Computed values

ordered Cd0.75Zn0.25Se (P-43m, cubic) | DFT-HSE06 | computed band gap: 1.70 eV
YRh2Pt4AuAl4 (I4/mmm, tetragonal) | DFT-r2SCAN | computed band gap: 0.00 eV
magnesium silicon nitride (MgSiN2) (R-3m, rhombohedral) | DFT-HSE06 | computed band gap: 5.79 eV; vs expt.: MgSiN2 (Pna21): band gap = 5.6 eV (X-ray emission and absorption)
CaHg2Cl6 (P-31m, trigonal) | DFT-r2SCAN | computed band gap: 2.71 eV